Computed values

* Sr₂MnTeO₆ [I4/m, tetragonal]: PBEsol (remark: not the ground state) largest local spin magnetic moment μ_spin 4.092 μ_B
* calcite-type MnCO₃: WC largest local spin magnetic moment μ_spin 4.551 μ_B; vs experiment: ordered moment 5 μB (calcite, for Mn)
* V2TiO5 [Cmcm], (001) surface, 4.9 Å film: PBEsol (remark: doubtful: the result may have an error that comes from the set-up or the analysis) largest local spin magnetic moment μ_spin 1.275 μ_B
* (1 0 0)-oriented Cs₂MoOCl₅ surface [I4mm, tetragonal], 7.2 Å film: HSE06 largest local spin magnetic moment μ_spin 0.483 μ_B
* AgCN4H4 [P-1], neutral H interstitial, 40-atom cell: DD-RSH-CAM (remark: doubtful: differences from other cells or methods may come from unequal k-meshes, smearings or other settings) largest local spin magnetic moment μ_spin 0.285 μ_B
* NiVO₄ [C2/c, monoclinic]: r²SCAN+rVV10 largest local spin magnetic moment μ_spin 0.906 μ_B
* Ba3Fe2SnO9 [P-3m1]: rMS-RPBEl largest local spin magnetic moment μ_spin 3.377 μ_B
* Rb2ReI6 [Fm-3m], (111) surface, 6.5 Å film: HSE06 (remark: not the ground state) largest local spin magnetic moment μ_spin 2.431 μ_B
* Ni3Se4O10Cl2 [C2/m]: N12 (remark: not the ground state) largest local spin magnetic moment μ_spin 1.506 μ_B
* two-layer pseudowollastonite (CaSiO₃), Cr substitutional on Si (Cr_Si) (site 2 of 2), 1 in 6: r²SCAN (remark: doubtful: two programs disagree under PBEsol) largest local spin magnetic moment μ_spin 1.566 μ_B
* KCrC₄H₄O₁₀ [C2/m, monoclinic]: MGGAC largest local spin magnetic moment μ_spin 2.869 μ_B
* Cs₂PuCl₆ [P3̄m1, trigonal]: PBEsol+U largest local spin magnetic moment μ_spin 4.010 μ_B
* gamma-Mg₂SiO₄, Lu substitutional on Mg (Lu_Mg), 1 in 8: HISS (remark: doubtful: differences from other cells or methods may come from unequal k-meshes, smearings or other settings) largest local spin magnetic moment μ_spin 0.208 μ_B
* VPt₂SSe₅ [Cm, monoclinic], 2D sheet, 2 layers: HSE06+D3(BJ) largest local spin magnetic moment μ_spin 1.259 μ_B
* CuMnBiSe₃ [P2₁/m, monoclinic]: HSE06 (remark: not the ground state) largest local spin magnetic moment μ_spin 4.544 μ_B
* K₃NaZn₂Sn₂ [Pm, monoclinic], neutral missing Na atom (V_Na), 32-atom cell: B3LYP largest local spin magnetic moment μ_spin 0.075 μ_B
* Ba5Ta4O15 [P-3m1], Nb substituting for Ba (site 1 of 3), 1 in 5: PBEsol (remark: doubtful) largest local spin magnetic moment μ_spin 0.432 μ_B
* Cs₂NaTiF₆ [Fm3̄m, cubic]: r²SCAN largest local spin magnetic moment μ_spin 0.791 μ_B
* 2H-VSe₂ [P6₃/mmc, hexagonal], 2D sheet, 1 layer: HSE06+D3(BJ) largest local spin magnetic moment μ_spin 1.369 μ_B
* (1 1 0)-oriented CrFeSi surface [F4̄3m, cubic], 5.6 Å film: MS2 (remark: doubtful) largest local spin magnetic moment μ_spin 2.664 μ_B
* Li2TlMnBr6 [P-1], (100) surface, 20.8 Å film: LDA largest local spin magnetic moment μ_spin 3.719 μ_B
* Na₃CrO₄, film with its surfaces parallel to the (100) planes, about 10 Å thick (on the ordered crystal's own axes), with Se for the outermost O: HSE06 largest local spin magnetic moment μ_spin 0.945 μ_B
* BaOsTeO₆ [P312, trigonal]: MVS largest local spin magnetic moment μ_spin 1.549 μ_B
* (1 0 1)-oriented RbCo₂Se₂ surface [I4/mmm, tetragonal], 3.7 Å film: HISS largest local spin magnetic moment μ_spin 2.092 μ_B